Compound; System; Theory; Remark; C_Q(¹⁷O) [MHz]
non-crystalline InGaZnO4 formed by cooling at 270 kelvin per picosecond; "O atom (bonded to 2 Ga and 2 Zn; 2.70 Å from the defect) at an O vacancy (charge 0; the missing O was bonded to 1 In and 3 Zn; nearest metals In at 1.4 Å, Zn at 1.7 Å, Zn at 2.1 Å, Zn at 2.4 Å and Ga at 3.7 Å)"; LAK on r2SCAN geometries; "such values missed their lab check; a learned potential made the glass"; -2.38